At the DD-PBE0 on HSE06 geometries level, a defect pair of substitutional Cl on the C site and a Si vacancy in 4H-silicon carbide (space group P63mc) (4H polytype, charge +1, spin 1, on the hexagonal site of Si and the quasi-cubic site of C, about Cs symmetry, nucleus: C with 3 Si at 1.83 to 1.84 Å, with the most spin, mean of 2 alike) shows an isotropic ¹³C hyperfine coupling a of 53.4 MHz, an axial ¹³C hyperfine coupling b (A∥ = a + 2b) of 24.0 MHz and a net spin on the atom (in its Voronoi cell) of 0.546 electrons.